First-principles data

With r²SCAN+rVV10, we obtain for the reaction O-H* + W(NtBu)2(NMe2)2 → O-W(NtBu)(NHtBu)(NMe2)2* (addition across a double bond) on α-cristobalite SiO2(101) with 4.9 single silanols per nm² (1.63 nm² cell) a final length of the H-N bond formed in the reaction of 1.02 Å and a final length of the W-O bond formed in the reaction of 2.08 Å.